Mn5As (space group Cmmm) by r2SCAN meta-GGA -> electrons per atom (filled shells, Mn 3d) 5.7, band centre from the Fermi level (filled shells, Mn 3d) -3.02 eV, electrons per atom (filled shells, As 4s) 1.7, band centre from the Fermi level (filled shells, As 4s) -12.21 eV, electrons per atom (filled shells, As 4p) 4.2, band centre from the Fermi level (filled shells, As 4p) -4.67 eV
C20H26CoF8N4O10 (space group P-1) by r2SCAN+rVV10 -> electrons per atom (filled shells, N 2p) 2.5, band centre from the valence band top (filled shells, N 2p) -6.65 eV, electrons per atom (filled shells, H 1s) 0.6, band centre from the valence band top (filled shells, H 1s) -6.78 eV, electrons per atom (filled shells, Co 3d) 7.2, band centre from the valence band top (filled shells, Co 3d) -1.74 eV
monoclinic KNdGeS4 (space group P21, no. 4) by r2SCAN+rVV10 -> electrons per atom (filled shells, S 3p) 4.7, band centre from the valence band top (filled shells, S 3p) -1.75 eV
PrCo(CN)6 (space group P63/mmc) by r2SCAN meta-GGA -> electrons per atom (filled shells, N 2p) 3.6, band centre from the valence band top (filled shells, N 2p) -2.15 eV
tetragonal Ag2AuSb (space group P4/mmm, no. 123) by r2SCAN meta-GGA -> electrons per atom (filled shells, Sb 5p) 3.7, band centre from the Fermi level (filled shells, Sb 5p) -3.74 eV
Cs3TlBr6 (space group P21/c) by r2SCAN+rVV10 -> electrons per atom (filled shells, Cs 5p) 6.0, band centre from the valence band top (filled shells, Cs 5p) -6.42 eV, electrons per atom (filled shells, Tl 6s) 1.1, band centre from the valence band top (filled shells, Tl 6s) -5.17 eV, electrons per atom (filled shells, Tl 6p) 1.4, electrons per atom (filled shells, Br 4p) 5.5
SrLaFeSnO6 (space group Pc) by r2SCAN+U -> electrons per atom (filled shells, Sn 5s) 0.6, band centre from the valence band top (filled shells, Sn 5s) -6.68 eV, electrons per atom (filled shells, Sn 5p) 0.9, band centre from the valence band top (filled shells, Sn 5p) -3.92 eV, electrons per atom (filled shells, O 2p) 5.1, band centre from the valence band top (filled shells, O 2p) -2.12 eV
tetragonal La2MgCu3Zn4 (space group P-4m2, no. 115) by r2SCAN meta-GGA -> electrons per atom (filled shells, La 5d) 2.7, band centre from the Fermi level (filled shells, La 5d) -2.06 eV, electrons per atom (filled shells, La 4f) 0.2, band centre from the Fermi level (filled shells, La 4f) -1.47 eV, electrons per atom (filled shells, Cu 3d) 9.8, band centre from the Fermi level (filled shells, Cu 3d) -3.12 eV
tetragonal ZrCuSi (space group P4/nmm, no. 129) by r2SCAN meta-GGA -> electrons per atom (filled shells, Zr 4d) 3.2, band centre from the Fermi level (filled shells, Zr 4d) -2.11 eV, electrons per atom (filled shells, Cu 3d) 9.7, band centre from the Fermi level (filled shells, Cu 3d) -3.76 eV, electrons per atom (filled shells, Si 3p) 3.3, band centre from the Fermi level (filled shells, Si 3p) -3.27 eV
Sc8SnS4 (space group I4/m) by r2SCAN meta-GGA -> electrons per atom (filled shells, S 3p) 4.7, band centre from the Fermi level (filled shells, S 3p) -5.43 eV
monoclinic LiTlTc2O8 (space group C2/m, no. 12) by r2SCAN meta-GGA -> electrons per atom (filled shells, Tl 6s) 1.9, band centre from the valence band top (filled shells, Tl 6s) -1.91 eV, electrons per atom (filled shells, Tl 6p) 0.4, band centre from the valence band top (filled shells, Tl 6p) -3.08 eV, electrons per atom (filled shells, Tc 4d) 4.2, band centre from the valence band top (filled shells, Tc 4d) -4.62 eV
triclinic Y2MoO3(SeO3)3 (space group P-1, no. 2) by r2SCAN meta-GGA -> electrons per atom (filled shells, O 2p) 4.8, band centre from the valence band top (filled shells, O 2p) -2.70 eV
triclinic C11H18CdO10 (space group P-1, no. 2) by r2SCAN+rVV10 -> electrons per atom (filled shells, O 2p) 4.8, band centre from the valence band top (filled shells, O 2p) -4.43 eV
tetragonal ThCd2Pb (space group P4/mmm, no. 123) by r2SCAN meta-GGA -> electrons per atom (filled shells, Th 6d) 3.5, band centre from the Fermi level (filled shells, Th 6d) -2.00 eV, electrons per atom (filled shells, Th 5f) 0.4, band centre from the Fermi level (filled shells, Th 5f) -1.08 eV, electrons per atom (filled shells, Cd 4d) 9.9, band centre from the Fermi level (filled shells, Cd 4d) -8.99 eV
monoclinic TlMnF4 (space group C2/c, no. 15) by r2SCAN+U -> electrons per atom (filled shells, Tl 6s) 1.8, band centre from the valence band top (filled shells, Tl 6s) -2.36 eV, electrons per atom (filled shells, Tl 6p) 0.4, band centre from the valence band top (filled shells, Tl 6p) -3.70 eV, electrons per atom (filled shells, Mn 3d) 4.8, band centre from the valence band top (filled shells, Mn 3d) -3.60 eV
orthorhombic La6Pd2In (space group Immm, no. 71) by r2SCAN meta-GGA -> electrons per atom (filled shells, In 5s) 1.2, band centre from the Fermi level (filled shells, In 5s) -5.48 eV, electrons per atom (filled shells, In 5p) 2.2, band centre from the Fermi level (filled shells, In 5p) -1.44 eV